Simulation summary

Q: What does r2SCAN on HSE06 geometries give for the vacancy-Hf pair (V_N–Hf_Al) in w-AlN (charge -1, spin 1/2, about C1 symmetry, nucleus: Al with 3 N at 1.93 to 1.95 Å, 2.83 Å from the atom with the most spin) (remark: the isotropic part lacks core polarization)?
A: The ²⁷Al Fermi contact coupling A_iso is 248 MHz and the ²⁷Al anisotropic hyperfine constant b (A∥ = a + 2b) is 17.0 MHz.

Task: estimate the DD-PBE0 on HSE06 geometries result for the Si-C pair (Si_Al–C_O) in corundum (Al2O3) (charge +2, spin 1/2, about C1 symmetry, nucleus: Al with 6 O at 1.83 to 2.01 Å, 2.95 Å from the atom with the most spin) (remark: the isotropic part lacks core polarization).
Answer: ²⁷Al Fermi contact coupling A_iso 15.0 MHz and ²⁷Al anisotropic hyperfine constant b (A∥ = a + 2b) 1.61 MHz